According to r2SCAN, olivine-type GeNaO4Tb has a Na RMS displacement per axis at 298 K of 0.110 Å, a Tb RMS displacement per axis at 298 K of 0.070 Å, a Ge RMS displacement per axis at 298 K of 0.071 Å and an O RMS displacement per axis at 298 K of 0.090 Å.